Crystal & Symmetry & Case & Theory & Remark & Surface energy per unit area [J/m2] \\
\hline
LiNbRu$_2$ & Fm-3m & (100) surface plane & r²SCAN & - & 2.4 \\
Zn$_2$BeIn$_4$Te$_9$ & C2 & (20-1) surface plane & r2SCAN+rVV10 & may be polar & 0.6 \\